crystal  space group  case  functional  remark  hole effective mass (harmonic mean over directions) [m0]
kalsilite KAlSiO4  #159  -3% equibiaxial strain in (0001), other strain components zero  GLLB-SC  -  2.180
orthorhombic Ba2TiSnO6  #38  +2.4% [100] uniaxial strain, lateral dimensions fixed  optB88-vdW  doubtful  1.178
Pb2ZrTiO6  P4mm  -  PBEsol  -  0.522
tetragonal ordered ZnS0.5Te0.5  #115  -0.75% biaxial strain parallel to (110)  GLLB-SC  -  0.271
rhombohedral ordered GeTe0.5Se0.5  #160  -  PBEsol  doubtful  0.098
orthorhombic Pb2SnTiO6  #44  -  PBEsol+U  -  0.634
LuTaO4  P-4m2  -  r2SCAN  -  1.481
Tl2As2SnS6  P-3  +2.4% biaxial strain in the (0001) plane  LDA  doubtful  0.723
monoclinic Mg3Be3Zn2S8  #12  -  GLLB-SC  -  0.842
rhombohedral ordered ZnS0.6Se0.4  #160  -  PBEsol  -  0.349
HgClI  P-4m2  +3% shear strain between [100] and [001]  PBE+D3(BJ)  doubtful  0.554
hexagonal scandium nitride  #194  -0.75% biaxial strain parallel to (0001)  LDA  doubtful: the gap is so narrow that the bands may be inverted  0.329